| Formula | Case | Functional | Remark | Tilt of the tails from the surface normal [degrees] |
|---|---|---|---|---|
| bare (100)-oriented TiN surface | ordered monolayer of the carboxylic acid C5H10O2 (R-COOH → RCOO* + ½ H2, R = butyl), 3.74 molecules per nm², 1 per cell | rev-vdW-DF2 | this kind of calculation missed its lab check; such tilts were far too large | 57 |
| bare m-HfO2(001) surface | ordered monolayer of the phosphonic acid C10H6F17O3P (R-PO(OH)2 → RPO3H* + H*, R = 1H,1H,2H,2H-perfluorodecyl, H* on a surface anion), 3.79 molecules per nm², 1 per cell | rev-vdW-DF2 | this kind of calculation missed its lab check; such tilts were far too large; includes a rearrangement of the surface | 22 |
| α-Al2O3 (surface orientation (0001), no adsorbates) | ordered monolayer of the carboxylic acid C12H22O2 (R-COOH → RCOO* + H*, R = undec-10-enyl, H* on a surface anion), 2.56 molecules per nm², 1 per cell | rev-vdW-DF2 | this kind of calculation missed its lab check; such tilts were far too large | 62 |
| clean Mo(110) | ordered monolayer of the carboxylic acid C13H10O2 (R-COOH → RCOO* + ½ H2, R = biphenyl-4-yl), 3.58 molecules per nm², 1 per cell | rev-vdW-DF2 | this kind of calculation missed its lab check; such tilts were far too large; a carboxylate has bent over, and binds through its carbon too | 42 |
| clean Cu(111) | ordered monolayer of the phosphonic acid C11H25O3P (R-PO(OH)2 → RPO3H* + ½ H2, R = undecyl), 3.64 molecules per nm², 1 per cell | rev-vdW-DF2 | this kind of calculation missed its lab check; such tilts were far too large | 53 |
| clean Ru(0001) | ordered monolayer of the sulfonic acid C4H10O3S (R-SO3H → RSO3* + ½ H2, R = butyl), 3.97 molecules per nm², 1 per cell | rev-vdW-DF2 | this kind of calculation missed its lab check; such tilts were far too large | 47 |
| clean W(110) | ordered monolayer of the phosphonic acid C4H11O3P (R-PO(OH)2 → RPO3* + H2, R = butyl), 4.72 molecules per nm², 1 per cell | rev-vdW-DF2 | this kind of calculation missed its lab check; such tilts were far too large | 40 |
| bare (111)-oriented Cu2O surface | ordered monolayer of the thiol C10H5F17S (R-SH → RS* + H*, R = 1H,1H,2H,2H-perfluorodecyl, H* on a surface anion), 1.61 molecules per nm², 1 per cell | rev-vdW-DF2 | this kind of calculation missed its lab check; such tilts were far too large; a non-stoichiometric surface may be more stable; includes a rearrangement of the surface | 71 |
| clean Co(0001) | ordered monolayer of the sulfonic acid C8H18O3S (R-SO3H → RSO3* + ½ H2, R = octyl), 3.17 molecules per nm², 1 per cell | rev-vdW-DF2 | this kind of calculation missed its lab check; such tilts were far too large | 51 |
| clean Ta(110) | ordered monolayer of the phosphonic acid C8H19O3P (R-PO(OH)2 → RPO3H* + ½ H2, R = octyl), 4.35 molecules per nm², 1 per cell | rev-vdW-DF2 | this kind of calculation missed its lab check; such tilts were far too large | 37 |
| OH-terminated α-quartz SiO2(0001) with 9.7 geminal OH groups per nm² | ordered monolayer of the silanetriol C4H12O3Si (O-H* + R-Si(OH)3 → O-Si(OH)2R* + H2O, R = butyl), 4.87 molecules per nm², 1 per cell | rev-vdW-DF2 | this kind of calculation missed its lab check; such tilts were far too large; the silanes aren't cross-linked; includes a rearrangement of the surface | 13 |